Simulation summary

Q: What does BEEF-vdW + harmonic transition-state theory on rescaled rev-vdW-DF2 geometries and vibrations give for outward diffusion of N at the Mo/Si-terminated tetragonal MoSi2(110) surface (the most weakly bound atom of an adsorbed layer of 9.3 N atoms/nm² (5 per cell), with the others left on the surface, from its most stable site 2.15 to 4.3 Å deep to that up to 2.15 Å deep) (remark: not checked against measurements; the layer reconstructs the surface, and other reconstructions may be lower)?
A: The decimal logarithm of the rate constant k in reciprocal seconds at 200 °C is 5.0, the decimal logarithm of the rate constant k in reciprocal seconds at 300 °C is 6.4 and the decimal logarithm of the rate constant k in reciprocal seconds at 400 °C is 7.4.

Q: What does BEEF-vdW + harmonic transition-state theory on rescaled rev-vdW-DF2 geometries and vibrations give for inward diffusive transport of B at the mixed Si–Ti termination of Ti5Si3(0001) (B areal density 2.1 nm⁻², from the energetically preferred site in the top 2.15 Å to that 2.15–4.3 Å below the surface) (remark: not checked against measurements)?
A: The decimal logarithm of the rate constant k in reciprocal seconds at 200 °C is -23.2, the decimal logarithm of the rate constant k in reciprocal seconds at 300 °C is -16.8 and the decimal logarithm of the rate constant k in reciprocal seconds at 400 °C is -12.4.